DFT results

Li₄MgHg₂Ge (R3m) | PBEsol | average DOS within approximately ±0.4 eV of the Fermi level 0.248 states/eV per atom
FeCo₃ (P4/mmm) | PBEsol | average DOS within approximately ±0.4 eV of the Fermi level 1.167 states/eV per atom | spin polarization around the Fermi energy -40.62 % | maximum local spin moment 2.418 Bohr magnetons
HfZrCN (P3m1) | PBEsol | average DOS within approximately ±0.4 eV of the Fermi level 0.318 states/eV per atom
C15 ZrMo₂, neutral Mo_Zr, 24-atom supercell | LDA | average DOS within approximately ±0.4 eV of the Fermi level 0.706 states/eV per atom
Zr2AlRu3 (P-3m1) | r²SCAN | average DOS within approximately ±0.4 eV of the Fermi level 0.359 states/eV per atom
NbW3Se8 (Pmm2) | rev-vdW-DF2 | average DOS within approximately ±0.4 eV of the Fermi level 0.313 states/eV per atom
Mg₂CdAs₂ (P4̄m2) | TPSS | average DOS within approximately ±0.4 eV of the Fermi level 0.141 states/eV per atom
Ni₃PtSi₄ (Pm) | PBEsol | average DOS within approximately ±0.4 eV of the Fermi level 0.283 states/eV per atom